We ran HSE06 ΔSCF on a Si atom (bonded to 2 Si at 2.31 to 2.38 Å and 2 Ge at 2.37 to 2.41 Å; 1.8 Å into the Si0.5Ge0.5 from the Si0.5Ge0.5/SiO2 interface at the channel's lower face) in a stack of HfO2/SiO2 on Si0.5Ge0.5(001) strained to Si (remark: atoms' shifts narrowly missed their lab check; one small model of the interface; the alloy is an ordered stand-in; the frozen core made Si's shifts 12% too large in test molecules) and found that its Si 2p binding energy shift relative to the average inside the Si0.5Ge0.5 layer is -0.23 eV.
When an O2 adsorbate on Al-terminated RuAl(100) bearing 16.7 O atoms nm⁻² (cell cross-section 1.07 nm^2) is calculated with RPBE//rev-vdW-DF2 (remark: the same calculation in rev-vdW-DF2 missed its lab check on clean surfaces; the surface itself rearranges; the layer rearranges into a lower form than its reference; it may split as it lands; the layer has a lower arrangement that the search missed), the binding energy to the surface (negative if bound) is -1.37 eV and the adsorption energy penalty vs. the clean surface (positive = weaker binding) is 1.51 eV.
We ran r2SCAN+rVV10 on Zn4 cluster adsorbed on monolayer WSe2 (most stable horizontal arrangement) and found that its minimum intra-cluster Zn-Zn bond length is 2.60 Å, its shortest bond length to surface Se is 3.07 Å, its cluster net charge from Bader analysis is 0.26 e, its total Hirshfeld spin moment of the cluster is 0.0 Bohr magnetons and its cluster–support adhesion energy, E_adh (gas-phase cluster fixed in the adsorbed geometry as reference, positive for binding) is 1.12 eV.
We ran vdW-DF2 on CF2 on an otherwise clean Pt(111) surface (molecularly adsorbed at 0.94 per nm²) (remark: the same calculation in r2SCAN+rVV10 missed its lab check) and found that its ΔE_ads (negative means binding) is -2.16 eV.
When a Si atom (bonded to 2 H, and to N of the surface) of intact adsorbed SiH2 on β-Si3N4 (0001) facet functionalized with NH2 at 6.0/nm² and NH at 6.0/nm² (adsorption density 0.67 nm⁻²) is calculated with PBEsol ΔSCF on r2SCAN+rVV10 geometries (remark: not checked against measurements), the Si 2p3/2 XPS peak shift in binding energy, referenced to Si with 2 bonded H neighbours in SiH2 vapour is -5.12 eV.
When the reaction dmpd* → CH3C(CH2)CC(CH2)CH3* + H* on Ru(10-11) (dmpd: 2,4-dimethylpentadienyl) is calculated with rev-vdW-DF2 (remark: this method missed its lab check), the energy barrier for the surface reaction from the adsorbed initial state is 0.29 eV.
When an O atom (bonded to 2 In and 2 Zn; 2.27 Å from the defect) at interstitial H (charge +1; as a hydroxyl; nearest metals Zn at 2.3 Å, In at 2.4 Å, In at 2.5 Å, Zn at 2.6 Å and In at 3.0 Å) in amorphous oxide with a metal composition of In:Ga:Zn = 5:1:6 is calculated with LAK on r2SCAN geometries (remark: such values missed their lab check; a learned potential made the glass), the ¹⁷O quadrupolar coupling constant C_Q is 0.97 MHz.
When the gas-phase dissociation Re(O)Me → ReMe + O is calculated with PBE0-D3(BJ)//ωB97X-D3(BJ) (remark: not checked against measurements; includes a large, rough spin-orbit shift), the bond dissociation energy at 0 K is 6.42 eV.
We ran r2SCAN-D4//ωB97X-D3(BJ) on the gas-phase DEA reaction e⁻ + LaO → La + O⁻ (remark: not checked against measurements; includes a large, rough spin-orbit shift; an atom's spin-orbit lowering may be too small) and found that its 0 K thermochemical limit for the reaction is 6.28 eV.
We ran rev-vdW-DF2 on CH3CH2CH2 adsorbed on Co/Si-terminated CoSi(100) (remark: this method missed its lab check) and found that its formation energy relative to CH4(g) and H2(g) is 1.18 eV.
When C on N's site next to a vacancy of O in Si2N2O (Cmc21) (charge 0, spin 1/2, about C1 symmetry, nucleus: Si with 1 O at 1.63 Å and 3 N at 1.71 to 1.73 Å, 4.43 Å from the atom with the most spin) is calculated with DD-PBE0 on HSE06 geometries, the net spin within the atom's Voronoi cell is 0.002 electrons.
We ran HISS on an As dangling bond backed by one As atom, one Ga atom and one In atom near the Al2O3 interface with the As-terminated (001) face of In0.5Ga0.5As (1.4 Å into the In0.5Ga0.5As from interface 2, the lower As-terminated (001) face of In0.5Ga0.5As against Al2O3, total charge 0, reaction: among the atoms of As• + HCl, a step that breaks As-H and forms As-H) (remark: one path at one site in one model; the dangling bond's spin starts on another atom; not checked against measurements) and found that its energy of reaction (final minus initial state) is -0.02 eV.
When an individual Ti atom on an uncovered GaAs(110) substrate (with any surface reaction taken into account) is calculated with HSE06+D3(BJ)//r2SCAN+rVV10 (remark: the same calculation in r2SCAN+rVV10 missed its lab check; it reacts with the surface, and a lower structure may well be missing), the adsorption energy relative to the isolated gas-phase atom (positive = exothermic) is 3.62 eV.
We ran HSE06 on Li-Si co-doped wurtzite GaN with 8.33% Li and 16.7% Si on the cation sites (fully relaxed Ga36Si8Li4N48 supercell, one special quasi-random structure) (remark: the same calculation in r2SCAN+rVV10 missed its lab check) and found that its ion-clamped dielectric constant perpendicular to c is 4.86 and its extraordinary component of the high-frequency dielectric tensor, E ∥ c is 4.99.
When an ordered monolayer of the thiol C10H5F17S (R-SH → RS* + H*, R = 1H,1H,2H,2H-perfluorodecyl, H* on a surface anion) on pristine (001) facet of monoclinic-phase WO3 is calculated with BEEF-vdW on rev-vdW-DF2 geometries (remark: this kind of calculation missed its lab check; at one density or more, protons moved, so the layer isn't quite the equation's product), the packing density with the lower energy per molecule (1.84 vs. 3.69) is 3.69 molecules/nm².
We ran r2SCAN on an O atom (bonded to 2 In and 1 Zn at 1.93 to 2.08 Å) in a-InGaZnO4 obtained at a quenching rate of 270 K ps⁻¹ (quenched structure 6, no defects) (remark: such values missed their lab check; a learned potential made the glass) and found that its ¹⁷O quadrupolar coupling constant C_Q is 4.90 MHz and its electric field gradient asymmetry parameter is 0.40.
We ran r2SCAN-D4//PBE0-D3(BJ) on the gas-phase reaction HfCl3(NEt2) → HfHCl3 + EtN=CHMe (remark: not checked against measurements; the saddle lies below the separated products) and found that its one-step enthalpic barrier at 298 K is 163.6 kJ/mol.
We ran RPBE//rev-vdW-DF2 on the loss of one H atom from adsorbed OOH to the W(110) surface, leaving O2* and H* (remark: not checked against measurements) and found that its reaction energy E_rxn, non-interacting separate adsorbates is 0.15 eV.
When a free-standing wurtzite (P6_3mc) AlN(10-10) slab with 6 cation layers (2 by 1 cell, each surface having taken up 2 NH3 for every 31 Å²) is calculated with r2SCAN+rVV10 (remark: not checked against measurements), the surface energy (mean of both faces, relative to the crystal and free NH3 at 0 K) is 0.06 J/m^2, the E_rel (refs. bulk P63mc WZ and free NH3, 0 K) is 9.6 meV per cation and the reaction energy per NH3 taken up by the bare film (negative if exothermic) is -2.485 eV.
We ran r2SCAN on As on In's site in CuAu-I ordered InGaAs2 (P-4m2) (an ordered alloy, in its lowest form at each charge) (remark: not checked against measurements) and found that its (+1/+2) charge transition level above the VBM is 0.12 eV, its dε(+2/+1)/dP, referenced to the VBM is 4 meV/GPa and its ∂(E_CBM − ε(+2/+1))/∂P is 92 meV/GPa.
When interstitial aluminum in baddeleyite-type hafnium(IV) oxide (in the energetically most favorable arrangement on its migration route) is calculated with HSE06 (remark: not checked against measurements), the relaxation volume ΔV_rel of the +3 charge state, Fermi energy at the valence band edge is 7.5 Å^3 and the relaxation volume ΔV_rel of the +3 charge state, Fermi energy at the conduction band edge is 7.7 Å^3.
We ran B3LYP-D4/C-PCM with no outer waters on aqueous [Ru(HO2)(OH)(H2O)4]²⁺ (octahedral, triplet, ligand bound by 1 O, protonated at O; ligand, in any protonation state: peroxide) and found that its largest harmonic wavenumber is 3784 1/cm.
When adsorbed Rh(CO) on Al/Rh-terminated RhAl(110) is calculated with rev-vdW-DF2, the d_min(Rh–Al), adsorbate Rh to surface Al is 2.37 Å, the minimum Rh(ads)-Rh(surf) bond distance is 2.83 Å, the internal Rh-C bond length of the adsorbate is 1.86 Å and the internal C-O bond length of the adsorbate is 1.16 Å.
When perovskite TbScO3 (stress-free, space group Pnma, pseudocubic axes a ≤ b ≤ c) is calculated with r2SCAN+rVV10, the cell parameter a is 3.938 Å, the length of lattice vector b is 3.938 Å, the c-axis length is 3.942 Å and the cell volume per formula unit is 61.06 Å^3.